DFT results

When Mo4Re in C2/m (biaxially strained by +1% in the (001) plane, cell otherwise fixed) is calculated with DFT (PBEsol), the N(E) within ~0.2 eV of E_F is 0.839 states/eV per atom and the avg. in-plane stress (+ = tension) is 6.414 GPa.
We ran PBE+D3(BJ) on InP3O9 in Cc (+1.6% biaxial strain in the (001) plane) and found that its effective mass of electrons is 0.64 m₀.